Calculations on the bcc Mo Σ9 (221)[1-10] symmetrical tilt grain boundary containing Ti (with 1.12 solute atoms per square nanometre) with RPBE (remark: the same calculation in r2SCAN missed its lab check) yield a segregation energy at the most stable site, relative to the most stable site in bulk Mo (negative = bound) of -0.27 eV.